Computed values

r2SCAN+rVV10 predicts that C$_{14}$H$_{16}$CdN$_2$O$_6$ (space group #14) has an elastic constant C$_{46}$ of 0.5 GPa.
r2SCAN+rVV10 shifted to the HSE06 gap predicts that IrS$_2$H (space group #160) has a zero-frequency electronic refractive index of 2.76, a high-frequency dielectric constant of 7.61, a n(589 nm) of 2.99, an optical anisotropy Δn in the long-wavelength limit of 0.252, a birefringence Δn at 589 nm of 0.294 and a threshold energy for direct absorption of 1 per micrometer of 2.61 eV.
r2SCAN+U shifted to the HSE06 gap gives V$_2$OF$_5$ (space group #1) a refractive index at 589 nm nearly normal to the bc plane of 1.69, a 589 nm refractive index along an indicatrix axis inclined at 40° to b of 1.71 and a n at 589 nm along the indicatrix axis 41° from the crystallographic c axis of 2.38.
DFT (r2SCAN) gives SnRhSr (space group #12) an imaginary part of the interband dielectric function at 0.5 eV of 33, an imaginary part of the interband dielectric function at 0.75 eV of 26, an imaginary part of the interband dielectric function at 1 eV of 22, an imaginary part of the interband dielectric function at 1.25 eV of 22, an imaginary part of the interband dielectric function at 1.5 eV of 19 and an imaginary part of the interband dielectric function at 2 eV of 16.
DFT (r2SCAN) gives SnRh$_2$Mg (space group #123) a V/N of 15.6 A^3/atom.
r2SCAN+U predicts that AlMoO(PO4)2 (space group P4/ncc) has an antiferromagnetic-to-paramagnetic transition temperature of 2.3 K, a magnetic transition temperature (MFA) of 4.1 K, a Weiss temperature of -3.9 K, an energy span of the magnon dispersion of 2.2 meV, a maximum spin wave speed c$_{max}$ of 1.4 km s⁻¹ and a min. magnon speed of 0.22 km s⁻¹.
r2SCAN+rVV10 predicts that B2 stannous telluride has an incompressibility of 46 GPa. Measurements on SnTe (rock-salt, Fm-3m) find a bulk modulus of 42 GPa.
DFT (r2SCAN) gives La$_5$O$_2$NS$_4$ (space group #12) a pressure coefficient of the band gap dE_g/dP of -10.5 meV/GPa, a theoretical band gap volume deformation potential of 0.84 eV, a theoretical rate of change of the minimum vertical gap with the natural logarithm of volume of 0.96 eV and a bulk modulus −V(∂P/∂V) of 80.5 GPa.